First-principles data

| Formula | Symmetry | System | Method | Remark | Result |
|---|---|---|---|---|---|
| thortveitite-type Sc2Ge2O7 | - | (100)-plane biaxial strain: +0.75% | rigid-ion Morse (force field) | - | elastic strain energy 1.153 meV atom⁻¹; mean in-plane normal stress in the tension-positive convention 1.936 GPa |
| Ca2RhGaN | P4/mmm, tetragonal | - | DFT (r2SCAN) | - | calculated energy band gap 0.00 eV |
| Li2Tl2STe3 | C2 | -0.5% biaxial strain in the (001) plane | DFT (PBEsol) | without LO-TO splitting | highest optical phonon frequency at Γ 396 cm-1 |
| CdHg4Zn3Te8 | P3m1 | - | DFT (r2SCAN) | doubtful: the gap is so narrow that the bands may be inverted | average electron effective mass 0.03 m0 |
| Cs2HgSiSe4 | I-4 | - | DFT (PBEsol) | - | calculated energy band gap 1.55 eV |
| wurtzite BeS | P63mc | +0.75% biaxial strain in the (11-20) plane | DFT (PBEsol) | - | calculated minimum vertical band gap 5.005 eV |
| Cr3N | P6322 | -4.5% biaxial strain in the (0001) plane | GAM | - | calculated energy band gap 0.00 eV |
| BaCu4As2 | Cmmm, orthorhombic | P = 5 GPa | DFT (r2SCAN) | - | density of states within about 0.2 eV of the Fermi energy 0.371 states/eV per atom |
| 2H-ScCuO2 | P63/mmc | at 7.5 GPa | DFT (PBEsol) | without LO-TO splitting | highest optical phonon frequency at Γ 782 cm-1 |
| In3Ga5P8 | P3m1, trigonal | - | r²SCAN+D3(BJ) | - | mean atomic volume 22.0 Å^3/atom |
| RuNi2Ag | R-3m, rhombohedral | - | PET-OMat-S (machine-learned potential) | - | mean atomic volume 13.3 Å^3/atom |
| TiNbC | R3m, rhombohedral | - | PET-OMAD-S (machine-learned potential) | - | lowest zone-center optical phonon frequency (negative if imaginary) 232.1 cm-1 |
| Sr2AgZn | Fm-3m, cubic | - | r²SCAN-L | - | mean atomic volume 29.7 Å^3/atom |
| ZrTiSn | P4/nmm, tetragonal | - | DFT (PBEsol) | - | elastic stiffness coefficient c33 213.3 GPa; elastic stiffness coefficient c44 55.23 GPa; polarization-averaged intraband plasma energy 3.509 eV; Drude ħω_p (ab-plane component) 4.039 eV; intraband plasma energy for polarisation parallel to the c axis 2.076 eV; mean ρ_0 × λ over crystal directions 13.61 10⁻¹⁶ Ω m² |
| LaH2I | P-3m1 | +1.8% shear strain between [11-20] and [0001] | HSE06+D3 | - | calculated energy band gap 2.99 eV |
| CoNi3 | I4/mmm | - | PBEsol+DMFT | - | max. long-lived d moment (PM state) 1.314 μB; largest instantaneous d-electron local moment 1.763 μB; ratio of the quasiparticle effective mass to the band mass 2.700 |
| NbMoAg2Al4 | P-4m2, tetragonal | - | hybrid DFT (HSE06) | - | density of states within about 0.2 eV of the Fermi energy 0.391 states/eV per atom |
| GeSiO4 | Cmmm, orthorhombic | - | DFT (r2SCAN) | - | Debye temperature derived from elastic moduli 943.5 K |
| Mg2ZnO3 | I4/mmm | +2.4% uniaxial strain along [110], other dimensions held | AM05 | - | elastic strain energy 4.198 meV atom⁻¹; σ (uniaxial, tension positive) 5.781 GPa |
| BaSr2CaO4 | Cmmm, orthorhombic | - | DFT (r2SCAN) | - | mean atomic volume 17.2 Å^3/atom |
| Cd4STe3 | Amm2, orthorhombic | - | hybrid DFT (HSE06) | - | lowest zone-center optical phonon frequency (negative if imaginary) 30.22 cm-1 |
| Sr3Ga2SnSi | Imm2, orthorhombic | shear strain of +0.75% between the [001] and [100] directions | DFT (PBEsol) | without LO-TO splitting | highest optical phonon frequency at Γ 274 cm-1 |
| InAlO3 | Cmc21 | - | HSE06+D3(BJ) | - | calculated minimum vertical band gap 4.253 eV; Hill shear modulus 48.28 GPa; VRH Young's modulus 120.7 GPa; Poisson's ratio (Voigt–Reuss–Hill average) 0.249 |
| Sr2Cr3As2O2 | I-4m2, tetragonal | P = 4 GPa | DFT (PBEsol) | without LO-TO splitting | highest optical phonon frequency at Γ 517 cm-1 |